crystal  space group  functional  result
Y2ScRh5Si2  P4/mbm  r2SCAN  N_4d(E_F) of Y in states/(eV·Y atom) 0.20; N_3d(E_F) of Sc in states/(eV·Sc atom) 0.32; N_4d(E_F) of Rh in states/(eV·Rh atom) 0.23; N_3p(E_F) of Si in states/(eV·Si atom) 0.14
MgPd2Si  Cmcm  r2SCAN  N_4d(E_F) of Pd in states/(eV·Pd atom) 0.17; N_3p(E_F) of Si in states/(eV·Si atom) 0.41
Zr3NbSn2C2  P3m1  r2SCAN  N_4d(E_F) of Zr in states/(eV·Zr atom) 0.56; N_4d(E_F) of Nb in states/(eV·Nb atom) 1.30; N_5s(E_F) of Sn in states/(eV·Sn atom) 0.026; N_5p(E_F) of Sn in states/(eV·Sn atom) 0.25; N_2p(E_F) of C in states/(eV·C atom) 0.068
TaRu2P  Cmcm  r2SCAN  N_5d(E_F) of Ta in states/(eV·Ta atom) 0.21; N_4d(E_F) of Ru in states/(eV·Ru atom) 0.55; N_3p(E_F) of P in states/(eV·P atom) 0.049
La2NiIr4Sn3  P-4m2  r2SCAN  N_5d(E_F) of La in states/(eV·La atom) 0.48; N_4f(E_F) of La in states/(eV·La atom) 0.078; N_3d(E_F) of Ni in states/(eV·Ni atom) 1.05; N_5d(E_F) of Ir in states/(eV·Ir atom) 0.40; N_5s(E_F) of Sn in states/(eV·Sn atom) 0.058; N_5p(E_F) of Sn in states/(eV·Sn atom) 0.28
Sr2Pd3Bi5  Cmc2_1  r2SCAN+rVV10  N_4d(E_F) of Sr in states/(eV·Sr atom) 0.23; N_4d(E_F) of Pd in states/(eV·Pd atom) 0.18; N_6s(E_F) of Bi in states/(eV·Bi atom) 0.043; N_6p(E_F) of Bi in states/(eV·Bi atom) 0.39
HfZrSi2  Pmc21  r2SCAN  N_5d(E_F) of Hf in states/(eV·Hf atom) 0.31; N_4d(E_F) of Zr in states/(eV·Zr atom) 0.33; N_3p(E_F) of Si in states/(eV·Si atom) 0.060
Nb2Ni5Te6  P-1  r2SCAN  N_3d(E_F) of Ni in states/(eV·Ni atom) 0.62; N_4d(E_F) of Nb in states/(eV·Nb atom) 0.58; N_5s(E_F) of Te in states/(eV·Te atom) 0.007; N_5p(E_F) of Te in states/(eV·Te atom) 0.24
Sc8IrAu2  C2/m  r2SCAN  N_3d(E_F) of Sc in states/(eV·Sc atom) 0.39; N_5d(E_F) of Ir in states/(eV·Ir atom) 0.091; N_5d(E_F) of Au in states/(eV·Au atom) 0.042
Ca5Au4Zn  P4/mmm  r2SCAN  N_3d(E_F) of Ca in states/(eV·Ca atom) 0.69; N_5d(E_F) of Au in states/(eV·Au atom) 0.051; N_3d(E_F) of Zn in states/(eV·Zn atom) 0.007
NaCePu2Se4  P2/m  r2SCAN+rVV10  N_5d(E_F) of Ce in states/(eV·Ce atom) 0.22; N_4f(E_F) of Ce in states/(eV·Ce atom) 0.17; N_6d(E_F) of Pu in states/(eV·Pu atom) 0.22; N_5f(E_F) of Pu in states/(eV·Pu atom) 1.47; N_4p(E_F) of Se in states/(eV·Se atom) 0.020
PrPdZn  P-62m  r2SCAN  N_5d(E_F) of Pr in states/(eV·Pr atom) 1.02; N_4d(E_F) of Pd in states/(eV·Pd atom) 0.15; N_3d(E_F) of Zn in states/(eV·Zn atom) 0.007
NiCoS4  P2_1/c  r2SCAN  N_3d(E_F) of Ni in states/(eV·Ni atom) 0.058; N_3d(E_F) of Co in states/(eV·Co atom) 0.42; N_3p(E_F) of S in states/(eV·S atom) 0.11
V5TcSi2  P-4m2  r2SCAN  N_3d(E_F) of V in states/(eV·V atom) 0.61; N_4d(E_F) of Tc in states/(eV·Tc atom) 0.17; N_3p(E_F) of Si in states/(eV·Si atom) 0.071
Ca2PtIn6  P-3m1  r2SCAN  N_3d(E_F) of Ca in states/(eV·Ca atom) 0.39; N_5d(E_F) of Pt in states/(eV·Pt atom) 0.30; N_5s(E_F) of In in states/(eV·In atom) 0.077; N_5p(E_F) of In in states/(eV·In atom) 0.35
Ca2MgAg3Al4  P-4m2  r2SCAN  N_3d(E_F) of Ca in states/(eV·Ca atom) 0.45; N_4d(E_F) of Ag in states/(eV·Ag atom) 0.070; N_3p(E_F) of Al in states/(eV·Al atom) 0.70
SbAs2P  Pm  r2SCAN+rVV10  N_5s(E_F) of Sb in states/(eV·Sb atom) 0.016; N_5p(E_F) of Sb in states/(eV·Sb atom) 0.050; N_4s(E_F) of As in states/(eV·As atom) 0.015; N_4p(E_F) of As in states/(eV·As atom) 0.091; N_3p(E_F) of P in states/(eV·P atom) 0.079
ScAgSb2  P4/nmm  r2SCAN  N_3d(E_F) of Sc in states/(eV·Sc atom) 0.30; N_4d(E_F) of Ag in states/(eV·Ag atom) 0.053; N_5s(E_F) of Sb in states/(eV·Sb atom) 0.028; N_5p(E_F) of Sb in states/(eV·Sb atom) 0.35
Y6Ag2In  Immm  r2SCAN  N_4d(E_F) of Y in states/(eV·Y atom) 1.03; N_4d(E_F) of Ag in states/(eV·Ag atom) 0.083; N_5s(E_F) of In in states/(eV·In atom) 0.019; N_5p(E_F) of In in states/(eV·In atom) 0.45
PdGa2Al  Cmcm  r2SCAN  N_4d(E_F) of Pd in states/(eV·Pd atom) 0.098; N_4s(E_F) of Ga in states/(eV·Ga atom) 0.044; N_4p(E_F) of Ga in states/(eV·Ga atom) 0.22; N_3p(E_F) of Al in states/(eV·Al atom) 0.15
ScHf2B6  P6/mmm  r2SCAN  N_3d(E_F) of Sc in states/(eV·Sc atom) 0.35; N_5d(E_F) of Hf in states/(eV·Hf atom) 0.32; N_2p(E_F) of B in states/(eV·B atom) 0.061
HfNb2Sb  Cmcm  r2SCAN  N_5d(E_F) of Hf in states/(eV·Hf atom) 0.63; N_4d(E_F) of Nb in states/(eV·Nb atom) 0.61; N_5s(E_F) of Sb in states/(eV·Sb atom) 0.010; N_5p(E_F) of Sb in states/(eV·Sb atom) 0.070
SrPt8P2  C2/m  r2SCAN  N_4d(E_F) of Sr in states/(eV·Sr atom) 0.15; N_5d(E_F) of Pt in states/(eV·Pt atom) 0.42; N_3p(E_F) of P in states/(eV·P atom) 0.23
Mn3Be2Si4  C2/c  r2SCAN  N_3d(E_F) of Mn in states/(eV·Mn atom) 0.38; N_3p(E_F) of Si in states/(eV·Si atom) 0.016
RhIrPt2  Pmm2  r2SCAN  N_4d(E_F) of Rh in states/(eV·Rh atom) 1.51; N_5d(E_F) of Ir in states/(eV·Ir atom) 1.35; N_5d(E_F) of Pt in states/(eV·Pt atom) 1.01
SrYb2(PO4)2·2H2O  C2/m  r2SCAN  N_4d(E_F) of Sr in states/(eV·Sr atom) 0.004; N_5d(E_F) of Yb in states/(eV·Yb atom) 0.006; N_4f(E_F) of Yb in states/(eV·Yb atom) 1.58; N_1s(E_F) of H in states/(eV·H atom) 0.001; N_3p(E_F) of P in states/(eV·P atom) 0.001; N_2p(E_F) of O in states/(eV·O atom) 0.002
Sr6Bi3O2  I4/mmm  r2SCAN+rVV10  N_4d(E_F) of Sr in states/(eV·Sr atom) 0.17; N_6s(E_F) of Bi in states/(eV·Bi atom) 0.003; N_6p(E_F) of Bi in states/(eV·Bi atom) 1.30; N_2p(E_F) of O in states/(eV·O atom) 0.067
Mn3PdAl4  Pmmm  r2SCAN  N_3d(E_F) of Mn in states/(eV·Mn atom) 0.72; N_4d(E_F) of Pd in states/(eV·Pd atom) 0.21; N_3p(E_F) of Al in states/(eV·Al atom) 0.21
LaCuGaGe2  I-4m2  r2SCAN  N_4p(E_F) of Ge in states/(eV·Ge atom) 0.34
Zr12InSn3  P4/mmm  r2SCAN  N_4d(E_F) of Zr in states/(eV·Zr atom) 0.86; N_5s(E_F) of In in states/(eV·In atom) 0.017; N_5p(E_F) of In in states/(eV·In atom) 0.35; N_5s(E_F) of Sn in states/(eV·Sn atom) 0.014; N_5p(E_F) of Sn in states/(eV·Sn atom) 0.34
Ag12GaSn3  P4/mmm  r2SCAN  N_4d(E_F) of Ag in states/(eV·Ag atom) 0.051; N_4s(E_F) of Ga in states/(eV·Ga atom) 0.11; N_4p(E_F) of Ga in states/(eV·Ga atom) 0.55; N_5s(E_F) of Sn in states/(eV·Sn atom) 0.089; N_5p(E_F) of Sn in states/(eV·Sn atom) 0.58
TbCr6Ge6  Amm2  r2SCAN  N_5d(E_F) of Tb in states/(eV·Tb atom) 0.41; N_3d(E_F) of Cr in states/(eV·Cr atom) 0.45; N_4s(E_F) of Ge in states/(eV·Ge atom) 0.027; N_4p(E_F) of Ge in states/(eV·Ge atom) 0.12